Computed values

When Am(SO4)2·4H2O (Fddd) is calculated with r²SCAN+rVV10, the formation energy is -1.49 eV per atom.

When Mg2AgGa9 (P4/mmm) is calculated with r2SCAN, the formation energy is 0.02 eV per atom.

We ran r2SCAN on Cu2ZrSe3 (C2/m) and found that its formation energy is -0.89 eV per atom.

We ran r2SCAN on ScTa3Fe8 (R3m) and found that its formation energy is -0.10 eV per atom.